Calculated properties

Within DFT-HSE06, Zn2PI in I-42d is found to have a computed VBM–CBM gap of 2.85 eV.